First-principles data

When a 2D slab of P (phosphorus) (biaxially strained in plane by +0.8%) is calculated with revPBE, the strain energy E<sub>s</sub> is 1.133 meV atom⁻¹ and the mean in-plane 2D stress (positive = tensile) is 0.579 N/m.
We ran PET-OMAD-S (machine-learned potential) on TiMo<sub>3</sub>C<sub>4</sub> in C2/m ((001) plane strained biaxially by -0.5%) and found that its strain energy E<sub>s</sub> is 0.941 meV atom⁻¹ and its direction-averaged in-plane stress σ<sub>ip</sub> (positive for tension) is -2.997 GPa.
When cubic perovskite LAO (biaxially strained by +2% in the (001) plane, cell otherwise fixed) is calculated with PET-MAD-S 1.6 (machine-learned potential), the strain energy E<sub>s</sub> is 11.76 meV atom⁻¹ and the direction-averaged in-plane stress σ<sub>ip</sub> (positive for tension) is 8.295 GPa.
When SnF<sub>2</sub> (stannous fluoride) in P4<sub>1</sub>2<sub>1</sub>2 (-1.6% uniaxial strain parallel to [100]) is calculated with HSE06 (remark: doubtful: it includes the strain energy of another functional's geometry), the strain energy E<sub>s</sub> is -0.153 meV atom⁻¹.
When Sn<sub>3</sub>SiGe<sub>2</sub> in Imm2 ((001) plane strained biaxially by +1%) is calculated with LDA, the strain energy E<sub>s</sub> is 1.643 meV atom⁻¹ and the direction-averaged in-plane stress σ<sub>ip</sub> (positive for tension) is 0.963 GPa.
When GaAl<sub>2</sub>N<sub>3</sub> in P-3m1 (biaxially strained by +3.6% in the (10-10) plane, cell otherwise fixed) is calculated with PBEsol, the strain energy E<sub>s</sub> is 41.98 meV atom⁻¹ and the direction-averaged in-plane stress σ<sub>ip</sub> (positive for tension) is 20.05 GPa.
When a 2D slab of TiSnSe<sub>4</sub> (biaxially strained in plane by +1%) is calculated with PBE, the strain energy E<sub>s</sub> is 1.800 meV atom⁻¹ and the mean in-plane 2D stress (positive = tensile) is 0.698 N/m.
When ScCu<sub>2</sub>InO<sub>4</sub> in C2/m (biaxially strained by +3.6% in the (100) plane, cell otherwise fixed) is calculated with PBEsol (remark: doubtful), the strain energy E<sub>s</sub> is 25.01 meV atom⁻¹.
We ran PBE+D4 on CaCl<sub>2</sub> (calcium chloride) in Fm-3m ((001) plane strained biaxially by +1%) and found that its strain energy E<sub>s</sub> is 1.584 meV atom⁻¹ and its direction-averaged in-plane stress σ<sub>ip</sub> (positive for tension) is 1.001 GPa.
We ran PBE+D3(BJ) on In<sub>2</sub>SeS in R3m ((0001) plane strained biaxially by -0.75%) and found that its strain energy E<sub>s</sub> is 0.819 meV atom⁻¹ and its direction-averaged in-plane stress σ<sub>ip</sub> (positive for tension) is -0.626 GPa.
We ran EAM (force field) on hcp copper ((0001) plane strained biaxially by +1%) and found that its strain energy E<sub>s</sub> is 1.864 meV atom⁻¹ and its direction-averaged in-plane stress σ<sub>ip</sub> (positive for tension) is 2.495 GPa.
When NaYbS<sub>2</sub> in R-3m (-2% uniaxial strain parallel to [0001]) is calculated with PBEsol (remark: 4f levels left out), the strain energy E<sub>s</sub> is 1.918 meV atom⁻¹ and the uniaxial tensile stress (negative in compression) is -1.325 GPa.
When Ti<sub>3</sub>Ni<sub>3</sub>Al<sub>2</sub> in Pm (+2% strain along [001], no Poisson relaxation) is calculated with PET-OMat-S (machine-learned potential), the strain energy E<sub>s</sub> is 3.761 meV atom⁻¹ and the uniaxial tensile stress (negative in compression) is 4.233 GPa.
When HfSiC<sub>2</sub> in R3m ((0001) plane strained biaxially by +2%) is calculated with rev-vdW-DF2, the strain energy E<sub>s</sub> is 10.21 meV atom⁻¹ and the direction-averaged in-plane stress σ<sub>ip</sub> (positive for tension) is 6.003 GPa.
When trigonal Te in P3121 (+1% biaxial strain in the (0001) plane) is calculated with LDA, the strain energy E<sub>s</sub> is 0.924 meV atom⁻¹ and the direction-averaged in-plane stress σ<sub>ip</sub> (positive for tension) is 0.467 GPa.
We ran PBE+D4 on trigonal selenium (+1.6% strain along [11-20], no Poisson relaxation) and found that its strain energy E<sub>s</sub> is 0.594 meV atom⁻¹ and its uniaxial tensile stress (negative in compression) is 0.543 GPa.
When Nd2CuO4 in I4/mmm (-1.5% uniaxial strain along [001]) is calculated with MACE-MPA-0 (machine-learned potential), the strain energy E<sub>s</sub> is 1.902 meV atom⁻¹ and the uniaxial tensile stress (negative in compression) is -2.934 GPa.
When SnSiGe<sub>2</sub> in P-4m2 (-3% uniaxial strain parallel to [100]) is calculated with LDA, the strain energy E<sub>s</sub> is 7.681 meV atom⁻¹ and the uniaxial tensile stress (negative in compression) is -3.206 GPa.
We ran PET-MAD-S 1.6+D3(BJ) (machine-learned potential) on ZrO2 in Pca21 (+3% biaxial strain in the (100) plane) and found that its strain energy E<sub>s</sub> is 26.67 meV atom⁻¹ and its direction-averaged in-plane stress σ<sub>ip</sub> (positive for tension) is 12.60 GPa.
We ran PBE on BaSrTi2O6 in Amm2 (+4.5% biaxial strain in the (001) plane) and found that its strain energy E<sub>s</sub> is 44.61 meV atom⁻¹ and its direction-averaged in-plane stress σ<sub>ip</sub> (positive for tension) is 11.38 GPa.
When Cd<sub>2</sub>SeTe in P3m1 (biaxially strained by +3% in the (0001) plane, cell otherwise fixed) is calculated with bond-order (force field), the strain energy E<sub>s</sub> is 17.13 meV atom⁻¹ and the direction-averaged in-plane stress σ<sub>ip</sub> (positive for tension) is 2.755 GPa.
When CeRu2Si2 (cerium ruthenium silicide) in I4/mmm, #139 (-0.5% isotropic strain within the (001) plane) is calculated with r²SCAN, the strain energy E<sub>s</sub> is 1.055 meV atom⁻¹ and the direction-averaged in-plane stress σ<sub>ip</sub> (positive for tension) is -1.792 GPa.
We ran rev-vdW-DF2 on Ge<sub>2</sub>As<sub>2</sub>Te<sub>5</sub> in P-3m1 (+1% uniaxial strain parallel to [11-20]) and found that its strain energy E<sub>s</sub> is 0.586 meV atom⁻¹ and its uniaxial tensile stress (negative in compression) is 0.694 GPa.
When rutile VO2 in P42/mnm (-1% uniaxial strain along [001]) is calculated with PET-OMat-S (machine-learned potential) (remark: doubtful: it relaxed to a cell whose proportions differ from the given one's by over 8%), the strain energy E<sub>s</sub> is 0.877 meV atom⁻¹ and the uniaxial tensile stress (negative in compression) is -2.562 GPa.